Computed values

compound, symmetry, system, theory, computed VBM–CBM gap [eV]
kalsilite (KAlSiO4), "P63, no. 173", -1% biaxial strain in the (0001) plane, HSE06@PBE, 6.41
Ge7C, P-43m, -1.5% biaxial strain in the (001) plane, GFN1-xTB (tight binding), 0.00